DFT results

Q: What does r²SCAN+U give for IrV2O5 in Pc?
A: The E_form is -1.91 eV per atom.

Task: estimate the r²SCAN+U result for CrVO4-type vanadium(III) phosphate.
Answer: E_form -2.57 eV per atom

Q: What does r2SCAN give for AlSnF7 in P3121?
A: The E_form is -3.15 eV per atom.

Task: estimate the r2SCAN result for GaMo3O6 in P-1.
Answer: E_form -1.88 eV per atom

Task: estimate the r2SCAN result for UZnCaO5 in Pmmn, orthorhombic.
Answer: E_form -2.91 eV per atom

Task: estimate the r²SCAN+rVV10 result for Ag2Cu2O5Se in P-1, triclinic.
Answer: E_form -0.62 eV per atom

Q: What does r2SCAN give for BaSrGa2Se5 in Pbca?
A: The E_form is -1.49 eV per atom.

Q: What does r²SCAN+U give for FeMnF6 in P-3, trigonal?
A: The E_form is -2.69 eV per atom.

Task: estimate the r²SCAN+rVV10 result for Y2TaTe5 in P-1.
Answer: E_form -1.14 eV per atom

Q: What does r2SCAN give for RuAl2O5 in Cmcm, orthorhombic?
A: The E_form is -2.35 eV per atom.

Q: What does r²SCAN+rVV10 give for Ta2Te5 in P21/m, monoclinic?
A: The E_form is -0.36 eV per atom.

Task: estimate the r2SCAN result for Ga4Cu3Mn9 in P4/mmm, tetragonal.
Answer: E_form -0.14 eV per atom